First-principles data

* ordered Cs₀.₅K₀.₅AgO₂ [C2, monoclinic]: DFT (r2SCAN) a-axis length 6.973 Å, b lattice parameter 9.489 Å, cell parameter along the c axis 5.831 Å, density ρ 4.106 g/cm³, mean nearest-neighbor separation 2.207 Å, conventional unit cell angle β 108.7 degrees
* manganese gallium nitride [P4/mmm, tetragonal]: DFT (PBEsol) (remark: not the ground state) a-axis length 3.741 Å, cell parameter along the c axis 3.732 Å, density ρ 7.903 g/cm³, mean nearest-neighbor separation 2.023 Å